Simulation summary

Formula	Symmetry	Method	Bulk modulus [GPa]
Ge1 Sb1 Sc4 Se2	P2/m, No. 10	DFT (r2SCAN)	78